* monoclinic HfO2 in P21/c, K on Hf's site: r2SCAN with HSE06 band edges + a polaron self-interaction correction (remark: the host's gap may be too narrow; the carriers probably lie mostly on the host's atoms) triple acceptor level (2−/3−) above Ev 1.88 eV, triple acceptor level (2−/3−) below Ec 3.81 eV